Calculated properties

We ran GGA-PBEsol on Cl diffusion along the coincidence interface of Mo(110) with N-terminated WC-type TaN(0001) (matched at 15:14 surface cells, rotated by 0.4°, TaN strained by 1.4% and -0.7%) (remark: the same calculation in r2SCAN missed its lab check; an idealized interface) and found that its activation energy for migration of the Cl–vacancy pair on Mo sites along [-111] is 3.64 eV, its activation energy for migration of the Cl–vacancy pair on Mo sites along [1-12] is 2.10 eV, its Cl interstitial(cy) migration barrier along [-111] is 2.59 eV and its Cl interstitial(cy) migration barrier along [1-12] is 1.74 eV.